DFT results

According to mBEEF, CaPt<sub>3</sub>Si (space group I4mm) has a volume of 17.4 Å³ per atom.

According to r2SCAN+rVV10, NbMoS2Se2 (space group P-6m2) has a volume of 20.1 Å³ per atom.